First-principles data

[LDA] MnCoPdNi [Pmm2, no. 25], +2% biaxial strain in (010), no Poisson relaxation: density of states N(E) averaged over approximately E_F ± 0.2 eV = 1.018 states/eV per atom, average Fermi velocity = 2.279 10⁵ m/s, spin polarisation near the Fermi level = -36.59 %, largest atomic spin magnetic moment = 3.178 μ_B
[LDA] MoNi [P4/mmm, no. 123], -0.8% equibiaxial strain in (001): density of states N(E) averaged over approximately E_F ± 0.2 eV = 1.066 states/eV per atom, average Fermi velocity = 3.974 10⁵ m/s, energy difference ΔE with respect to the unstrained lattice = 1.833 meV atom⁻¹, mean in-plane stress (negative in compression) = -2.435 GPa